Calculated properties

- Br2 Pt6 S5 (Amm2): HSE06+D3 calculated direct band gap 2.00 eV, density 9.58 g/cm^3, energy relative to competing phases 8 meV per atom